Calculated properties

- β-Si3N4 (0001) surface with NH2 and NH densities of 6.0 and 6.0 nm⁻², respectively, reaction N-H* + MnCp2 → N-Mn(C5H5)* + CpH (first ligand exchange), 1.50 nm² cell: r²SCAN+rVV10 Bader partial charge of the reacting nitrogen atom at the transition state -1.74 e, Bader partial charge of the reacting hydrogen atom at the transition state 0.29 e, Bader partial charge of the reacting manganese atom at the transition state 1.28 e
- InN(0001)-2×2, N adatom structure, H-covered, reaction AlCl3(g) + H* → AlCl2* + HCl(g) (exchange with a surface group; the molecule's Cl atom bonds to the surface group's H atom, and the rest of the molecule stays on the surface) at a surface N adatom, 1.30 nm² cell: r²SCAN+rVV10 (remark: the saddle may be that of another motion) Bader partial charge of the reacting nitrogen atom at the transition state -1.85 e, Bader partial charge of the reacting hydrogen atom at the transition state 0.34 e, Bader partial charge of the reacting aluminum atom at the transition state 2.45 e, Bader partial charge of the reacting chlorine atom at the transition state -0.35 e